First-principles data

- amorphous SiO2 with 4.1 OH per nm², surface O atom (bonded to H and Si, and to Mg of the adsorbate; 0.4 Å below the adsorbate-free surface's top heavy atom) beside the adsorbed product of the step O-H* + O-Mg(C5H5)* → (O)2Mg* + CpH (earlier: MgCp2 binds at O-H and loses Cp as CpH), coverage 0.69 per nm²: PBEsol ΔSCF on r²SCAN+rVV10 geometries (remark: its lab check passed, but had no case like this; one small patch, and a learned potential made the glass; the surface is metastable, as it has a lower form; the product may have lower forms) O 1s binding energy (referenced to the vacuum level of the adsorbate-free surface, calibrated to one measured line) 540.43 eV, O 1s relative binding energy (substrate line set to zero) 2.27 eV